Calculations on a neutral missing O atom (site 2 of 3) in chromium manganese oxide Cr3Mn3O8 (space group #12) (calculated in a cell of 28 atoms) with r2SCAN (remark: not the ground state) yield a net spin magnetisation per cell of 46 μB and a highest spin magnetic moment among all atomic sites of 4.224 μB.
Calculations on Zn substituting for Cu in YCuO3 (space group Pbcm) (1 in 8) with PBEsol yield a net spin magnetisation per cell of 1 μB and a highest spin magnetic moment among all atomic sites of 0.167 μB.
With r2SCAN, we obtain for a Sc atom occupying a Nb lattice site in fergusonite YNbO4 (1 out of 4) a net spin magnetisation per cell of 2 μB and a highest spin magnetic moment among all atomic sites of 0.715 μB.
Calculations on Fe substituting for Si (site 1 of 2) in B3Si (space group Imma) (1 in 8) with r2SCAN+rVV10 yield a net spin magnetisation per cell of 2 μB and a highest spin magnetic moment among all atomic sites of 2.495 μB.
Calculations on a Sb atom occupying a Zn lattice site in zinc hafnium oxide Zn2HfO4 (space group #12) (1 out of 10) with r2SCAN yield a net spin magnetisation per cell of 1 μB and a highest spin magnetic moment among all atomic sites of 0.145 μB.
Calculations on a Fe atom occupying a Si lattice site in SiO2 (space group #122) (12.5% Fe-doped) with r2SCAN+rVV10 yield a net spin magnetisation per cell of 4 μB and a highest spin magnetic moment among all atomic sites of 3.084 μB.
With vdW-DF, we obtain for a neutral Cr antisite on the Mn site in manganese chromium gallium sulfide Mn2Cr3GaS8 (space group #166) (calculated in a cell of 28 atoms) a net spin magnetisation per cell of 1 μB and a highest spin magnetic moment among all atomic sites of 4.207 μB.
Calculations on an Au atom occupying a Co lattice site (next to 6 Co, 2 Pd and 4 Pt) in intermetallic Co5Pt2Pd (space group #139) (1 out of 20) with r2SCAN+rVV10 (remark: doubtful: the cells may differ in a second way, such as a distortion that only some of them made, so their differences needn't come from the stated change) yield a net spin magnetisation per cell of 42.86 μB.
Calculations on a vanadium atom occupying a Si lattice site (next to 1 C) in Si5CGe4 (space group #82) (1 out of 15) with PBEsol yield a net spin magnetisation per cell of 1 μB and a highest spin magnetic moment among all atomic sites of 0.893 μB.
Calculations on Cu substituting for Ge in Mg2GeO4 (space group Fd-3m) (25% Cu) with LDA (remark: doubtful: the moment doesn't fit the electron count, so bands are partly filled on this k-mesh) yield a net spin magnetisation per cell of 2.089 μB and a highest spin magnetic moment among all atomic sites of 0.732 μB.
Calculations on a neutral missing Cr atom in barium calcium chromium oxide Ba2CaCr2O6 (space group #139) (calculated in a cell of 44 atoms) with PBEsol yield a net spin magnetisation per cell of 18 μB and a highest spin magnetic moment among all atomic sites of 2.297 μB.
With LDA, we obtain for a neutral P interstitial in ordered In0.4Al0.6P0.4As0.6 (space group #5) (calculated in a cell of 30 atoms) a net spin magnetisation per cell of 0.995 μB and a highest spin magnetic moment among all atomic sites of 0.524 μB.
With TASK, we obtain for a Sn atom occupying a Sb lattice site (site 2 of 2) in ordered Rb0.5K0.5SbS2 (space group #5) (1 out of 8) a net spin magnetisation per cell of 1 μB and a highest spin magnetic moment among all atomic sites of 0.275 μB.
Calculations on Co substituting for Fe in Ca2FeSbO6 (space group P21/c) (1 in 4) with N12 (remark: not the ground state) yield a net spin magnetisation per cell of 15 μB and a highest spin magnetic moment among all atomic sites of 3.846 μB.
Calculations on a neutral missing O atom (6-fold site) in murdochite-type Mg6MnO8 (calculated in a cell of 30 atoms) with r2SCAN yield a net spin magnetisation per cell of 6 μB and a highest spin magnetic moment among all atomic sites of 2.605 μB.
With HSE06, we obtain for a Cs atom occupying a Ba lattice site (12-fold site) in barium strontium tantalum oxide Ba3SrTa2O9 (space group #164) (16.7% Cs-doped) a net spin magnetisation per cell of 1 μB and a highest spin magnetic moment among all atomic sites of 0.266 μB.
Calculations on As substituting for Se in Ag3TeSe3Br (space group R3m) (1 in 12) with PBEsol+SOC yield a net spin magnetisation per cell of 0.994 μB, a highest spin magnetic moment among all atomic sites of 0.227 μB and a maximum absolute site-resolved orbital moment m_orb of 0.005 μB.
Calculations on a neutral missing Al atom in ordered In0.5Al0.5BN2 (space group #25) (calculated in a cell of 32 atoms) with WC yield a net spin magnetisation per cell of 1 μB and a highest spin magnetic moment among all atomic sites of 0.380 μB.
Calculations on a Pb atom occupying an In lattice site (site 1 of 8) in ordered InP0.75Sb0.25 (space group #1) (1 out of 16) with MS1 (remark: doubtful: the moment doesn't fit the electron count, so bands are partly filled on this k-mesh) yield a net spin magnetisation per cell of 0.667 μB and a highest spin magnetic moment among all atomic sites of 0.079 μB.
Calculations on a Te atom occupying a Cl lattice site in cesium thallium rhodium chloride Cs2TlRhCl6 (space group #225) (1 out of 24) with r2SCAN+D3(BJ) yield a net spin magnetisation per cell of 1 μB and a highest spin magnetic moment among all atomic sites of 0.375 μB.
With HLE17, we obtain for a neutral Al antisite on the Y site in yttrium cobalt aluminum sulfide Y3CoAlS7 (space group #173) (calculated in a cell of 24 atoms) a net spin magnetisation per cell of 1.997 μB and a highest spin magnetic moment among all atomic sites of 1.351 μB.
With r2SCAN, we obtain for a neutral interstitial F atom in potassium tantalum niobium oxide K3Ta2NbO9 (space group #65) (calculated in a cell of 30 atoms) a net spin magnetisation per cell of 1 μB and a highest spin magnetic moment among all atomic sites of 0.692 μB.
Calculations on an Ir atom occupying a Nb lattice site in ilmenite-type LiNbO3 (space group #148) (1 out of 8) with r2SCAN yield a net spin magnetisation per cell of 2 μB.
Calculations on a neutral missing Pd atom (site 2 of 2) in intermetallic Ba5Pd2Sn (space group #69) (calculated in a cell of 32 atoms) with r2SCAN (remark: doubtful: the moment doesn't fit the electron count, so bands are partly filled on this k-mesh) yield a net spin magnetisation per cell of 1.784 μB and a highest spin magnetic moment among all atomic sites of 0.068 μB.
With PBEsol, we obtain for a Ce atom occupying a Ba lattice site in barium titanium oxide BaTiO3 (space group #38) (1 out of 6) (remark: doubtful) a net spin magnetisation per cell of 1.159 μB and a highest spin magnetic moment among all atomic sites of 0.872 μB.
Calculations on a neutral missing F atom (site 2 of 2) in cesium rubidium bismuth fluoride CsRb2BiF6 (space group #146) (calculated in a cell of 40 atoms) with LDA yield a net spin magnetisation per cell of 1 μB and a highest spin magnetic moment among all atomic sites of 0.808 μB.
With optPBE-vdW, we obtain for a neutral Mg vacancy (next to 3 Se and 1 Te) in MgCd3Se2Te2 (space group P3m1) (48-atom cell) (remark: doubtful: the moment doesn't fit the electron count, so bands are partly filled on this k-mesh) a net spin magnetisation per cell of 1.111 μB and a highest spin magnetic moment among all atomic sites of 0.127 μB.
With WC, we obtain for a Ga atom occupying a Si lattice site in Lu2SiO5 (space group #14) (1 out of 4) a net spin magnetisation per cell of 1 μB and a highest spin magnetic moment among all atomic sites of 0.465 μB.
With r2SCAN, we obtain for a neutral K antisite on the In site in potassium sodium indium arsenide K2NaInAs2 (space group #15) (calculated in a cell of 24 atoms) (remark: doubtful: the moment doesn't fit the electron count, so bands are partly filled on this k-mesh) a net spin magnetisation per cell of 1.69 μB and a highest spin magnetic moment among all atomic sites of 0.273 μB.
Calculations on P substituting for C in Mn3SnC (space group Pm-3m) (1 in 8) with PBEsol (remark: doubtful) yield a net spin magnetisation per cell of 24.44 μB.
Calculations on an As atom occupying a Se lattice site in BeAg2GeSe4 (space group #82) (1 out of 16) with r2SCAN yield a net spin magnetisation per cell of 1 μB and a highest spin magnetic moment among all atomic sites of 0.235 μB.
With r2SCAN+D3(BJ)-ATM, we obtain for an In atom occupying a Ca lattice site (8-fold site) in calcium iridium oxide Ca4IrO6 (space group #167) (1 out of 16) a net spin magnetisation per cell of 3 μB and a highest spin magnetic moment among all atomic sites of 0.445 μB.